Task: estimate the r²SCAN + spin-orbit coupling result for silver hexathiohypodiphosphate in P2_12_12_1.
Answer: spin-orbit-induced spin splitting in the valence band 23 meV, coefficient α of the SOC-induced valence-band spin splitting 0.18 eV Å and spin splitting of the conduction band 2 meV

Task: estimate the r²SCAN + spin-orbit coupling result for C10H10Cl2O3 in P2_1.
Answer: spin-orbit-induced spin splitting in the valence band 0.00 meV and spin splitting of the conduction band 0.00 meV

Q: What does r²SCAN + spin-orbit coupling give for KHPO3F in P2_1?
A: The spin-orbit-induced spin splitting in the valence band is 0.00 meV and the spin splitting of the conduction band is 0.00 meV.

Q: What does r²SCAN + spin-orbit coupling give for C11H16O6 in P2_1?
A: The spin-orbit-induced spin splitting in the valence band is 0.00 meV and the spin splitting of the conduction band is 0.00 meV.

Q: What does r²SCAN + spin-orbit coupling give for palladium trichloride in C2/c?
A: The spin-orbit-induced spin splitting in the valence band is 0.00 meV, the coefficient α of the SOC-induced valence-band spin splitting is 0.00 eV Å, the spin splitting of the conduction band is 0.00 meV and the conduction band spin splitting parameter αc is 0.00 eV Å.

Q: What does r²SCAN + spin-orbit coupling give for CsLaCuCl5 in C2/c?
A: The spin-orbit-induced spin splitting in the valence band is 0.00 meV, the coefficient α of the SOC-induced valence-band spin splitting is 0.00 eV Å, the spin splitting of the conduction band is 0.00 meV and the conduction band spin splitting parameter αc is 0.00 eV Å.

Task: estimate the r²SCAN + spin-orbit coupling result for RhNbO4 in I4_1md.
Answer: spin-orbit-induced spin splitting in the valence band 0.00 meV and spin splitting of the conduction band 22 meV

Q: What does r²SCAN + spin-orbit coupling give for C20H22F4I2N4O2 in P-1?
A: The spin-orbit-induced spin splitting in the valence band is 0.00 meV, the coefficient α of the SOC-induced valence-band spin splitting is 0.00 eV Å, the spin splitting of the conduction band is 0.00 meV and the conduction band spin splitting parameter αc is 0.00 eV Å.

Q: What does r²SCAN + spin-orbit coupling give for C7H11N3O5 in P2_1?
A: The spin-orbit-induced spin splitting in the valence band is 0.00 meV and the spin splitting of the conduction band is 0.00 meV.

Task: estimate the r²SCAN + spin-orbit coupling result for C13H8Br3NO in P-1.
Answer: spin-orbit-induced spin splitting in the valence band 0.00 meV, coefficient α of the SOC-induced valence-band spin splitting 0.00 eV Å, spin splitting of the conduction band 0.00 meV and conduction band spin splitting parameter αc 0.00 eV Å

Task: estimate the r²SCAN + spin-orbit coupling result for GeOSe in C2.
Answer: spin-orbit-induced spin splitting in the valence band 0.00 meV, coefficient α of the SOC-induced valence-band spin splitting 0.11 eV Å and spin splitting of the conduction band 27 meV

Q: What does r²SCAN + spin-orbit coupling give for C2H10MoN2O10S2 in C2/c?
A: The spin-orbit-induced spin splitting in the valence band is 0.00 meV, the coefficient α of the SOC-induced valence-band spin splitting is 0.00 eV Å, the spin splitting of the conduction band is 0.00 meV and the conduction band spin splitting parameter αc is 0.00 eV Å.